Simulation summary

intermetallic Ca3Pt3Cu [Cmcm] by r2SCAN meta-GGA -> bulk modulus B 81 GPa
NaCeTi2O6 [Pmn21] by r2SCAN+U -> n(O 2p) per atom summed over filled states 4.9, mean energy of the filled oxygen 2p states measured from the valence band edge -4.16 eV
strontium yttrium sulfide SrY2S3 [Immm] by r2SCAN meta-GGA -> n(Y 4d) per atom summed over filled states 2.1, n(S 3p) per atom summed over filled states 4.9, occupied S 3p band centre relative to E_F -5.16 eV
C1 Hf1 Li1 O7 P1 [Pmn2_1] by r2SCAN meta-GGA -> n(Hf 5d) per atom summed over filled states 1.7, mean energy of the filled hafnium 5d states measured from the valence band edge -4.01 eV, n(C 2p) per atom summed over filled states 1.4, mean energy of the filled carbon 2p states measured from the valence band edge -5.49 eV, n(P 3p) per atom summed over filled states 1.0, mean energy of the filled phosphorus 3p states measured from the valence band edge -5.37 eV
K2NiF4-type Cs2CdCl4 [I4/mmm] by r2SCAN+rVV10 -> average atomic basin volume of cesium from Bader analysis 38.3 Å^3, average atomic basin volume of cadmium from Bader analysis 15.3 Å^3, average atomic basin volume of chlorine from Bader analysis 32.5 Å^3
Ag1 Cu1 O4 Sb1 [Imma], antimony-121 Mössbauer spectra by r2SCAN meta-GGA -> Sb isomer shift relative to InSb 6.93 mm/s, Sb quadrupole coupling constant -4.12 mm/s, main component V_zz of the EFG tensor at Sb 9.41 ×10²¹ V/m², electric field gradient asymmetry η at the antimony nucleus 0.71
zinc indium sulfide ZnIn5S8 [F-43m] by r2SCAN meta-GGA -> 400–700 nm absorption cross section per volume of a sphere in water in the small-particle limit 1.0 μm²/μm³, 700–1350 nm absorption cross section per volume of a sphere in water in the small-particle limit 13 μm²/μm³
Au2PtIn [P4/mmm] by r2SCAN meta-GGA -> reflectance at 450 nm 48 %, reflectance at 550 nm 51 %, reflectance at 633 nm 50 %, reflectance at 650 nm 50 %
KAgY2Br8 [P2/m] by r2SCAN+rVV10 -> density of states effective mass for electrons 4.9 mₑ, effective density of states in the conduction band at room temperature 2.7e+20 per cm³, gap to the next-higher conduction band 0.50 eV, valence-band hole effective mass 2.6 mₑ, valence band DOS mass 5.2 mₑ, effective DOS N_v (T = 300 K) 3e+20 per cm³
potassium copper fluoride KCuF4 [P2_1/c] by r2SCAN meta-GGA -> calculated min. direct gap 1.51 eV
Se2 Si1 Te1 Y4 [P2/m] by r2SCAN+rVV10 -> density of states at the Fermi level with spin-orbit coupling 0.33 per eV per atom
intermetallic Rh4Zn3Sn [P4/mmm] by r2SCAN meta-GGA -> n(Rh 4d) per atom summed over filled states 8.7, occupied Rh 4d band centre relative to E_F -2.27 eV, n(Zn 3d) per atom summed over filled states 10, occupied Zn 3d band centre relative to E_F -6.97 eV, n(Sn 5s) per atom summed over filled states 1.3, occupied Sn 5s band centre relative to E_F -8.62 eV
BaWO4 [I41/amd] by r2SCAN meta-GGA -> minimum tungsten–oxygen bond distance d_min 1.78 angstrom, minimum barium–oxygen bond distance d_min 2.70 angstrom
brownmillerite Sr2In2O5 [Ima2] by r2SCAN meta-GGA -> average atomic basin volume of strontium from Bader analysis 16.9 Å^3, average atomic basin volume of indium from Bader analysis 13.6 Å^3, average atomic basin volume of oxygen from Bader analysis 15.8 Å^3
rubidium cerium scandium telluride Rb3CeSc2Te6 [C2/m] by r2SCAN+rVV10 -> electron effective mass along the b axis 0.89 mₑ, electron effective mass at 5° from the normal to the bc plane 0.91 mₑ, m_e* at 5° from c 1.2 mₑ
BaCl2·2H2O [P2_1/c] by r2SCAN shifted to the HSE06 gap -> refractive index extrapolated to infinite wavelength 1.67, high-frequency relative permittivity 2.77, index of refraction n for 589 nm light 1.68, optical anisotropy Δn in the long-wavelength limit 0.026, birefringence value (Δn) at λ = 589 nm 0.028, Abbe number 52; vs measured: refractive index = 1.646 (monoclinic, anisotropic crystal)